Calculated properties

According to DFT (r2SCAN), monoclinic Li₂SmSbS₄ (P2/m) has an average electron effective mass of 0.46 mₑ.